Computed values

compound	space group	case	method	remark	result	observed
Ag2AcLaSe4	P2/m	-	PBEsol	-	mean electronic dielectric constant ε_∞ 9.761; n_avg (long-wavelength limit, mean over directions) 3.124	-
Na3TaSSe3	R3m	in the Ag3TaSSe3 lattice	HSE06	-	computed minimum direct energy gap 3.756 eV	-
V3GaO8	Cm	-3.6% [010] uniaxial strain, lateral dimensions fixed	HSE06	-	magnetic moment per atom 0.17 μ_B/atom	-
15R-SiC	R3m	-0.8% uniaxial strain along [11-20]	r2SCAN	without LO-TO splitting	highest optical phonon frequency at Γ 949 cm^-1	unstrained SiC (15R, R3m): highest zone-centre phonon 965 cm⁻¹ (Raman)
Rb4MgP2	R-3m	in the Rb4CdP2 lattice	r2SCAN	without LO-TO splitting	highest optical phonon frequency at Γ 474 cm^-1	-
Ba2CaAu	P4/mmm	-	r2SCAN	-	heat of formation -0.39 eV atom⁻¹	-
Sr3PCl3	Pm-3m	-	PET-OMat-S (machine-learned potential)	-	polycrystalline longitudinal sound velocity 4.610 km s⁻¹; shear sound speed (polycrystalline) 2.718 km s⁻¹; Debye temperature from elastic constants 283.3 K	-
LaYSc2Sb2	Imma	-	r2SCAN	-	mean interatomic distance between lanthanum and its 5 nearest neighbouring atoms 3.251 Å	-
Ba2ZrNbO6	Fm-3m	at p = 6 GPa	HSE06	-	electronic density of states near the Fermi level (within about 0.2 eV) 0.185 states/eV per atom	-
W2Mo2Se7S	P1	-	PET-OMat-S+D3(BJ) (machine-learned potential)	-	average volume per atom 19.5 Å3/atom	-
lithium tetraselenophosphate	Pmn2_1	-	PBEsol	-	bulk modulus B_0 27 GPa	-
Ca2LaSc	P4mm	-	HSE06	-	average volume per atom 37.5 Å3/atom	-
LaHO2	P2_1/m	-	PBEsol	without LO-TO splitting	highest optical phonon frequency at Γ 3658 cm^-1	-
Ni3Zn3Si	R-3m	-	r2SCAN	doubtful	electronic density of states near the Fermi level (within about 0.2 eV) 0.472 states/eV per atom	-
Sr2LaBiO6	R-3	-	PBEsol	-	electron band mass 0.69 m₀	-
ZnAsS3	C2/m	+0.5% biaxial strain in the (001) plane	DD-r²SCANH	-	computed minimum direct energy gap 3.143 eV	-
HfSe5	Cmcm	-	SCAN+rVV10	-	average volume per atom 25.8 Å3/atom	-
Cu3Au-type PtCu3	-	+3% [110] uniaxial strain, lateral dimensions fixed	BLYP	-	electronic density of states near the Fermi level (within about 0.2 eV) 0.407 states/eV per atom; average v_F 6.392 10⁵ m/s; energy difference ΔE with respect to the unstrained lattice 7.117 meV atom⁻¹; uniaxial tensile stress (negative in compression) 5.463 GPa	-
diphosphorus triselenide	P-3m1	-	LDA	without LO-TO splitting	highest optical phonon frequency at Γ 372 cm^-1	-
face-centered cubic platinum	-	uniaxial strain ∥ [001]: +3%	GFN1-xTB (tight binding)	-	energy difference ΔE with respect to the unstrained lattice 1.610 meV atom⁻¹; uniaxial tensile stress (negative in compression) 1.009 GPa	-
Li4Zn4As3P	Cm	-	MACE-MPA-0+D3(BJ) (machine-learned potential)	-	average volume per atom 15.9 Å3/atom	-
AuZrPO5	C2/c	-	SevenNet-l3i5 (machine-learned potential)	-	lowest zone-center optical phonon frequency (negative if imaginary) -102.6 cm^-1	-
BaLuO6Br	P312	at p = 3 GPa	vdW-DF2	-	computed minimum direct energy gap 0.443 eV	-
BeZn2O3	Imm2	-	PBEsol	-	average volume per atom 9.9 Å3/atom	-